DFT results

| Compound | Case | Functional | Shortest Sc-Mo distance [Å] | Shortest Sc-Sc distance [Å] | Bader charge of the Sc solute [e] | Expansion normal to the boundary, relative to the clean one [Å] |
|---|---|---|---|---|---|---|
| Σ17 (530)[001] symmetric tilt boundary in bcc molybdenum containing scandium impurities | substitutional at Mo site, 3.46 solute atoms/nm² | r2SCAN meta-GGA | 2.80 | 3.15 | 1.42 | 0.17 |